DFT results

Calculations on Cu4TiTe4 (space group P-43m) (temperature: 300) with r2SCAN+rVV10 yield a lattice thermal conductivity in its best direction at 300 K by the Boltzmann equation in r2SCAN of 5.24 W/(m K), a mean lattice thermal conductivity with one isotope of each element at 300 K by the Boltzmann equation in r2SCAN of 5.30 W/(m K), a share of the heat-carrying phonons' scattering that is by four-phonon collisions in r2SCAN with dispersion forces at 300 K of 12.9 %, a free path beyond which half of the heat is carried at 300 K by the Boltzmann equation in r2SCAN of 123.9 nm, a lattice thermal conductivity along a at 300 K by the Boltzmann equation in r2SCAN of 5.24 W/(m K) and a lattice thermal conductivity along b at 300 K by the Boltzmann equation in r2SCAN of 5.24 W/(m K). Calculations on α-V2O5 (space group Pmmn) with r2SCAN+rVV10 yield a lattice thermal conductivity in its best direction at 300 K by the Boltzmann equation in r2SCAN of 10.85 W/(m K). With r²SCAN, we obtain for ordered Mg0.5Zn0.5O (space group #156) a lattice thermal conductivity in its best direction at 300 K by the Boltzmann equation in r2SCAN of 51.44 W/(m K). With r²SCAN, we obtain for MgBeSe2 (space group #122) a lattice thermal conductivity in its best direction at 300 K by the Boltzmann equation in r2SCAN of 19.83 W/(m K) and a rise in the lattice thermal conductivity in r2SCAN at 300 K with one isotope of each element of 9.9 %.